r2SCAN+rVV10 gives SrCuInSe₃ (P2₁/m) a band centre from the valence band top (filled shells, Se 4p) of -3.12 eV.
r2SCAN + spin-orbit coupling predicts that Ca₃SnH₂ (Cmcm) has a valence spin splitting of 0.00 meV, a valence spin splitting coefficient α of 0.00 eV Å, a conduction spin splitting of 0.00 meV and a conduction spin splitting coefficient α of 0.00 eV Å.
r2SCAN+U+rVV10 shifted to the HSE06 gap gives KBiCrCl6 (C2/c) an onset of direct absorption at 1 per μm of 3.19 eV, a computed onset above band gap of 0.05 eV, an onset of direct absorption at 10 per μm of 4.28 eV, a direct absorption at 589 nm of 0.00 per μm and an efficiency of an ideal solar cell 0.5 μm thick by direct absorption of 0.9 %.
r2SCAN gives Ti₃Pt₄Sb₄ (I4̄2m) an electrons per atom (filled shells, Sb 5p) of 3.6 and a band centre from the valence band top (filled shells, Sb 5p) of -3.34 eV.
r2SCAN+rVV10 gives CsBrF (I4/mmm) a bulk over shear modulus of 2.67, a longitudinal sound speed of 2.84 km/s, a transverse sound speed of 1.42 km/s, a mean sound speed of 1.59 km/s, a Debye temperature of 153 K and a minimum lattice thermal conductivity of 0.33 W/(m K).
r2SCAN predicts that Sc₄CoRu₂In (R3̄m) has a mean Bader charge (Sc) of 1.47 e, a mean Bader charge (Co) of -1.14 e, a mean Bader charge (Ru) of -1.91 e and a mean Bader charge (In) of -0.94 e.
r2SCAN gives RuZnSn₄ (I4/mcm) an interband ε2 (0.5 eV) of 23, an interband ε2 (0.75 eV) of 25, an interband ε2 (1 eV) of 27, an interband ε2 (1.25 eV) of 25, an interband ε2 (1.5 eV) of 35 and an interband ε2 (2 eV) of 33.
r2SCAN+rVV10 shifted to the HSE06 gap gives Li₂SrOsCl₈ (P1̄) a computed onset above band gap of 0.10 eV, an onset of direct absorption at 10 per μm of 2.55 eV, a direct absorption at 589 nm of 1.6 per μm and an efficiency of an ideal solar cell 0.5 μm thick by direct absorption of 11.7 %.
r2SCAN+rVV10 predicts that KBa₂LaS₄ (P2/m) has a computed least direct gap of 1.81 eV.
r2SCAN predicts that Ca₂YPt₄Ga₃ (P4̄m2) (remark: metallic, and in good metals electrons carry most of the heat) has a bulk over shear modulus of 3.79, a longitudinal sound speed of 3.78 km/s, a transverse sound speed of 1.67 km/s, a mean sound speed of 1.88 km/s, a Debye temperature of 206 K and a minimum lattice thermal conductivity of 0.54 W/(m K).
r2SCAN gives Mn₃NiAs₄ (P2/m) a volume of 16.2 Å³/atom.
r2SCAN predicts that V₂RuIr₅ (Pbam) has a resistivity times mean free path along worst axis of 10.8 ×10⁻¹⁶ Ω m².
r2SCAN+U gives NiCrO₃ (P1̄) an elastic constant (C44) of 102 GPa, an elastic constant (C55) of 97.7 GPa, an elastic constant (C66) of 110 GPa, an elastic constant (C14) of 4.4 GPa, an elastic constant (C15) of 3.4 GPa and an elastic constant (C16) of -12.5 GPa.
r2SCAN gives Sc2IrPdIn4 (Amm2) a permittivity at 633 nm (ε1) of -1.7 and a permittivity at 633 nm (ε2) of 18.
r2SCAN+rVV10 predicts that MgTi8S16 (P-3m1) has a unscreened plasma energy of free electrons of 2.19 eV, a least unscreened plasma energy over polarisations of 0.64 eV, a lowest plasmon of 0.67 eV, a width of clear window above plasmon of 0.11 eV, a sunlight absorbed by an opaque piece of 65 % and a daylight through a 10 nm film of 39 %.
r2SCAN gives Y₂CrAgC (P4/mmm) a permittivity at 633 nm (ε1) of 2.1 and a permittivity at 633 nm (ε2) of 11.